Simulation summary

formula & space group & functional & calculated bandgap energy [eV] \\
\hline
MgHg2Zn2Te5 & R3m & r2SCAN & 0.6 \\
Sn3SeTe2 & P-3m1 & SCAN & 0.0 \\